At the r²SCAN level, CoZrP in Pnma, No. 62 shows a daylight transmittance at a film thickness of 200 nm of 0.00 %, a quasi-static Q_LSPR (−ε_1/ε_2) at 555 nm of 0.00, a reflectance R at λ = 555 nm of 50 % and a reflectance contrast between polarisations at 555 nm of 16 points. According to r²SCAN, Zn2V3N in P4132, No. 213 has a daylight transmittance at a film thickness of 200 nm of 0.00 %, a quasi-static Q_LSPR (−ε_1/ε_2) at 555 nm of 0.00, a reflectance R at λ = 555 nm of 51 % and a reflectance contrast between polarisations at 555 nm of 0 points. At the r²SCAN level, BiLa2N in P4/nmm, No. 129 shows a daylight transmittance at a film thickness of 200 nm of 0.00 %, a quasi-static Q_LSPR (−ε_1/ε_2) at 555 nm of 0.00, a reflectance R at λ = 555 nm of 37 % and a reflectance contrast between polarisations at 555 nm of 6 points. At the r²SCAN level, Cu2HgGeTe4 in I-4 shows a daylight transmittance at a film thickness of 200 nm of 0.00 %, a quasi-static Q_LSPR (−ε_1/ε_2) at 555 nm of 0.00, a reflectance R at λ = 555 nm of 39 % and a reflectance contrast between polarisations at 555 nm of 1 points. According to r²SCAN, Cu4Pr2CaP4 in C2/m, No. 12 has a daylight transmittance at a film thickness of 200 nm of 0.00 %, a quasi-static Q_LSPR (−ε_1/ε_2) at 555 nm of 0.00, a reflectance R at λ = 555 nm of 42 % and a reflectance contrast between polarisations at 555 nm of 5 points. According to r²SCAN+rVV10, Nb4SiTe4 in Pbam, No. 55 has a daylight transmittance at a film thickness of 200 nm of 0.00 %, a quasi-static Q_LSPR (−ε_1/ε_2) at 555 nm of 0.00, a reflectance R at λ = 555 nm of 41 % and a reflectance contrast between polarisations at 555 nm of 5 points. At the r²SCAN+rVV10 level, inverse perovskite PbBa3O in Pm-3m, No. 221 shows a daylight transmittance at a film thickness of 200 nm of 0.00 %, a quasi-static Q_LSPR (−ε_1/ε_2) at 555 nm of 0.00, a reflectance R at λ = 555 nm of 41 % and a reflectance contrast between polarisations at 555 nm of 0 points.